r²SCAN+rVV10 on rescaled r²SCAN geometries run on ditantalum nitride in P-31m, V_Ta–Ar complex, Ar with 4 N and 5 Ta neighbors (remark: not checked against measurements; the lowest interstitial has a host atom off its site, which may take a high barrier to reach; in the undisturbed crystal it would dissolve less, bind to vacancies more strongly and perhaps move faster) finished: binding energy of interstitial argon to the vacancy excluding ZPE (positive for attraction) = 6.48 eV, energy released when the vacancy captures an interstitial Ar atom (positive if exothermic, with r²SCAN zero-point correction) = 6.49 eV